| formula | symmetry | functional | remark | result |
|---|---|---|---|---|
| In2Te3 | Cc | r²SCAN+rVV10 and r²SCAN | signs depend on the cell's orientation | piezoelectric coefficient e11 0.10 C/m2; piezoelectric coefficient e12 0.05 C/m2; piezoelectric coefficient e13 0.03 C/m2; piezoelectric coefficient e15 0.15 C/m2; piezoelectric coefficient e24 0.17 C/m2; piezoelectric coefficient e26 0.01 C/m2 |
| InY₃O₆ | Cmc2₁, orthorhombic | r2SCAN | signs depend on the cell's orientation | piezoelectric coefficient e15 0.24 C/m2; piezoelectric coefficient e24 0.57 C/m2; piezoelectric coefficient e31 -0.23 C/m2; piezoelectric coefficient e32 1.27 C/m2; piezoelectric coefficient e33 0.37 C/m2 |
| In3GaN4 | Cm | r2SCAN | signs depend on the cell's orientation | piezoelectric coefficient e31 0.55 C/m2; piezoelectric coefficient e32 0.05 C/m2; piezoelectric coefficient e33 -0.52 C/m2; piezoelectric coefficient e35 0.19 C/m2 |
| La₃Si₆N₁₁ | P4bm, tetragonal | r2SCAN | signs depend on the cell's orientation | piezoelectric coefficient e15 -0.54 C/m2; piezoelectric coefficient e31 -0.30 C/m2; piezoelectric coefficient e33 -1.69 C/m2 |
| GaZnCuSe₃ | Cm, monoclinic | r2SCAN | signs depend on the cell's orientation | piezoelectric coefficient e31 0.02 C/m2; piezoelectric coefficient e32 0.04 C/m2; piezoelectric coefficient e33 0.02 C/m2; piezoelectric coefficient e35 0.00 C/m2 |
| chalcopyrite LiInTe2 | I-42d | r²SCAN+rVV10 and r²SCAN | signs depend on the cell's orientation | piezoelectric coefficient e14 0.06 C/m2; piezoelectric coefficient e36 0.07 C/m2 |
| ZnCu₂GeSe₂S₂ | Fmm2, orthorhombic | r2SCAN | signs depend on the cell's orientation | piezoelectric coefficient e15 0.05 C/m2; piezoelectric coefficient e24 0.05 C/m2; piezoelectric coefficient e31 0.10 C/m2; piezoelectric coefficient e32 0.09 C/m2; piezoelectric coefficient e33 0.13 C/m2 |
| vanadyl molybdate (VMoO₅) | Cm, monoclinic | r²SCAN+U and HSE06 | signs depend on the cell's orientation | piezoelectric coefficient e31 -0.64 C/m2; piezoelectric coefficient e32 0.27 C/m2; piezoelectric coefficient e33 -0.69 C/m2; piezoelectric coefficient e35 0.47 C/m2 |